## FeCo4Pd2Pt3 in Pmm2
PET-OMat-S (machine-learned potential) results
formation energy: -0.06 eV per atom